Simulation summary

Experimentally, Lu2Co17 (Th2Ni17 type, P63/mmc) has a saturation magnetisation of 1.32 T (4.2 K).
Task: estimate the r2SCAN result for Lu2Co17 [R-3m].
Answer: maximum local magnetic moment 1.96 μ_B, magnetisation μ0M 1.43 T, modulus of the electron spin polarization P(EF) 63 % and ferromagnetic stabilization energy relative to the lowest competing magnetic order 101 meV per magnetic atom

Task: estimate the r2SCAN result for hexagonal BiRhSm [No. 189].
Answer: volumetric mass density 11.16 g/cm³, decomposition energy (negative if stable) -4 meV/atom and N(EF) 0.48 per eV per atom

As measured, V2O5 (Pmmn) has a density of 3.357 g/cm³ and a cohesive energy of 5.56 eV per atom.
Task: estimate the r2SCAN+rVV10 result for V2O5 [C2/m].
Answer: volumetric mass density 3.24 g/cm³, decomposition energy (negative if stable) 36 meV/atom and cohesive energy (E_coh) 5.91 eV atom⁻¹

Q: What does r2SCAN give for CsCuSe4 [P21]?
A: The volumetric mass density is 3.79 g/cm³ and the cohesive energy (E_coh) is 2.90 eV atom⁻¹.

Task: estimate the r2SCANh result for Mg7Al2O10 [C2/m].
Answer: calculated minimum direct energy gap 5.75 eV and volumetric mass density 3.65 g/cm³

Q: What does PBEsol+DMFT at 600 K, paramagnetic give for YCrTeO6 [P-31c]?
A: The largest DMFT instantaneous on-site magnetic moment (z component) is 3.07 μ_B, the largest long-lived local moment along one axis in paramagnetic DMFT is 2.9 μ_B and the paramagnetic bandgap Eg calculated with DMFT is 3.1 eV.

Q: What does DD-r2SCANH give for monoclinic ScAlO6H6 [No. 4]?
A: The calculated band gap is 9.3 eV.

Task: estimate the r2SCAN result for BaRhO3 [P63/mmc].
Answer: first-stage gravimetric O2 release capacity 1.4 %

In the lab, Rb2PtCl6 (Fm-3m) shows a formation enthalpy of -1245.6 kJ/mol (298 K).
Q: What does HSEsol give for vacancy-ordered double perovskite Rb2PtCl6 [Fm-3m]?
A: The formation enthalpy is -1.4 eV atom⁻¹.

Task: estimate the r2SCAN result for tetragonal TiSr2LiN3 [No. 129].
Answer: calculated band gap 0.0 eV

Experiment gives UOTe (P4/nmm) an ordered moment of 2 μB (PbFCl type, for U).
Task: estimate the r2SCAN result for tetragonal UOTe [No. 129].
Answer: maximum local magnetic moment 1.79 μ_B, magnetisation μ0M 0.38 T, modulus of the electron spin polarization P(EF) 65 % and ferromagnetic stabilization energy relative to the lowest competing magnetic order 6 meV per magnetic atom

Task: estimate the r2SCAN result for monoclinic KPtP2O8 [No. 12].
Answer: formation enthalpy -1.8 eV atom⁻¹